DFT results

Compound  Space group  Theory  Electronic permittivity by r2SCAN
Ba2AgScO4  P4/mmm  DFT-r2SCAN  4.47
RbAg2I3  Cmcm, orthorhombic  DFT-r2SCAN  3.91